Simulation summary

compound, case, method, r(Si–Cl) for the bond made in the reaction [angstrom], Si-Cl MBO (bond formed on reaction)
reactant complex of the gas-phase ligand exchange SnCl2 + Si(CH3)3(N(CH3)2) → Sn(N(CH3)2)Cl + SiCl(CH3)3, multiplicity = 1, ωB97X-D3(BJ), 3.89, 0.02